Computed values

r2SCAN with HSE06 band edges run on interface between Pb and HfSiO₄ (remark: a learned potential made the glass; doubtful) finished: barrier height ΦBp = 4.565 eV
r2SCAN+rVV10 with HSE06 band edges run on P21/c HfO2(11-1) on I4/mmm Na2HgO2(001) finished: valence band lineup (HfO₂ measured from Na₂HgO₂) = -1.23 eV, conduction band lineup (HfO₂ measured from Na₂HgO₂) = 1.64 eV
r2SCAN+rVV10 run on bilayer MoSSe (remark: this method failed a lab check: work of separation) finished: work of separation = 0.355 J/m2
r2SCAN run on Ca on In2AsP(110) finished: interfacial energy per unit area (γ_int) = -3.47 J/m2